DFT results

Formula, System, Functional, Remark, SD of E_form over sites (charge state -1) [eV]
F on O's site in amorphous InGaZnO4 of low density (5.24 g/cm³), "Fermi level at the conduction band minimum, against ½F2 and ½O2", HISS, "a learned potential made the glass; not checked against measurements; some of its traps are shallow in r2SCAN, and may ionise in a larger cell", 0.40